| compound | symmetry | system | functional | remark | result |
|---|---|---|---|---|---|
| MoCuAl$_2$ | P4/mmm, #123 | - | PBEsol+SOC | - | electronic DOS in a window of about ±0.4 eV centered on the Fermi energy 0.563 states/eV per atom; highest spin moment of any atom 0.171 Bohr magnetons; maximum absolute local orbital moment 0.006 Bohr magnetons |
| Y$_2$SiSe | R-3m, #166 | - | PBEsol | - | elastic stiffness constant C$_{13}$ 52.78 GPa; elastic stiffness constant C$_{33}$ 121.0 GPa; elastic stiffness constant C$_{44}$ 64.93 GPa; Poisson's ratio (Voigt–Reuss–Hill average) 0.259; polycrystalline P-wave velocity 5.092 km/s; polycrystalline shear wave velocity 2.903 km/s |
| Cd$_4$HgZnSe$_6$ | P3m1, #156 | neutral Cd-on-Hg antisite, 48-atom cell | r2SCAN | - | average outward relaxation of the first-neighbor shell around the defect -0.018 Å; maximum change in position of a host atom 0.023 Å |
| NbRh$_2$Al$_3$ | P4/mmm, #123 | Zn replacing Al (8-fold site), 1 in 12 | HISS | - | electronic DOS in a window of about ±0.4 eV centered on the Fermi energy 0.231 states/eV per atom |
| Hf$_5$C$_4$N | - | slab cut parallel to the (100) plane, about 11 Å thick ({310} on the underlying cubic axes), with B for the outermost C | r2SCAN | - | electronic DOS in a window of about ±0.2 eV centered on the Fermi energy 0.232 states/eV per atom |
| Sc2VInN | P4/mmm | - | r2SCAN+D3(BJ) | - | electronic DOS in a window of about ±0.4 eV centered on the Fermi energy 0.538 states/eV per atom; degree of spin polarisation around E$_F$ 16.11 %; highest spin moment of any atom 1.660 Bohr magnetons |
| TaTi3V6W2 | R3m | - | HSE12s | - | electronic DOS in a window of about ±0.4 eV centered on the Fermi energy 1.296 states/eV per atom; mixing enthalpy with respect to R-3m Ta$_2$V$_3$W and R-3m Ti$_2$V$_3$W 1.956 meV atom⁻¹ |
| KInTe$_2$ | I4/mcm, #140 | neutral missing K atom, 32-atom cell, from the pure elements | SevenNet-0 (machine-learned potential) | - | formation energy E$_f$ 1.85 eV |
| Cd$_2$Zn$_4$STe$_4$Se | Cm, #8 | - | Stillinger-Weber (force field) | - | isotropic shear modulus μ (Hill approximation) 26.37 GPa; E$_{Hill}$ 68.97 GPa; frequency of the highest optical mode at Γ in the computed cell 397.8 cm^-1; mixing enthalpy with respect to Cm Cd$_2$Zn$_4$STe$_5$ and Cm Cd$_2$Zn$_4$SSe$_5$ 16.57 meV atom⁻¹; Poisson's ratio (Voigt–Reuss–Hill average) 0.308; polycrystalline P-wave velocity 4.138 km/s |
| BiSbGeO$_5$ | Cm, #8 | - | MACE-MPA-0+D3(BJ) (machine-learned potential) | - | formation energy -1.65 eV atom⁻¹ |
| Sr6Rh2Ag | P-31m | - | r2SCAN | - | electronic DOS in a window of about ±0.4 eV centered on the Fermi energy 0.550 states/eV per atom |
| MnRh$_3$Ga$_2$ | P-3m1, #164 | - | r2SCAN | - | net magnetization 0.77 Bohr magnetons per atom |
| Cd$_4$ZnSTe$_4$ | Imm2, #44 | - | Stillinger-Weber (force field) | without LO-TO splitting | ω$_{max}$(Γ) 357 cm^-1 |
| V2GaC | P63/mmc | Ir substituting for Ga, 1 in 8 | vdW-DF | doubtful: it includes the strain energy of another functional's geometry | substitution energy E$_{sub}$ 0.01 eV |
| Zr2TaSnSe8 | Pm | sheet, 1 layer | r2SCAN+D3(BJ)-ATM | - | E$_{vac}$ − E$_F$ 5.45 eV |
| Ta3WAl12 | Immm | - | PET-OMAD-S (machine-learned potential) | - | isotropic shear modulus μ (Hill approximation) 80.30 GPa; E$_{Hill}$ 200.5 GPa; frequency of the highest optical mode at Γ in the computed cell 394.8 cm^-1; mixing enthalpy with respect to I4/mmm TaAl$_3$ and I4/mmm WAl$_3$ -3.002 meV atom⁻¹; Poisson's ratio (Voigt–Reuss–Hill average) 0.249; polycrystalline P-wave velocity 5.813 km/s |
| Mg$_7$Sb | P-6m2, #187 | - | PBEsol | doubtful | electronic DOS in a window of about ±0.4 eV centered on the Fermi energy 0.423 states/eV per atom |
| Fr$_3$IrF$_6$ | Fm-3m, #225 | - | PBEsol | without LO-TO splitting | ω$_{max}$(Γ) 544 cm^-1 |
| In$_3$Al$_3$NP$_5$ | P3m1, #156 | - | GFN1-xTB (tight binding) | - | bulk modulus K 70 GPa |
| TiVO$_4$(110) surface | I4$_1$md, #109 | 11.4 Å film | PBEsol | - | net magnetization 0.17 Bohr magnetons per atom |
| MoRu$_2$Ni$_2$ | I4mm, #107 | Pb replacing Mo, 1 in 5 | r2SCAN | - | substitution energy E$_{sub}$ 1.78 eV |
| calcium nitride fluoride (Ca$_2$NF) | Fd-3m, #227 | (001) surface plane, 7.4 Å film | HSE06 | - | calculated smallest direct gap 2.025 eV |
| HfZr$_3$Se$_6$Te$_2$ | P3m1, #156 | Bi replacing Se (site 2 of 6), 1 in 18 | SCAN+rVV10 | - | electronic DOS in a window of about ±0.4 eV centered on the Fermi energy 0.248 states/eV per atom |
| Rh3S8 | R-3 | - | r2SCAN | doubtful | mean atomic volume 16.7 Å3/atom |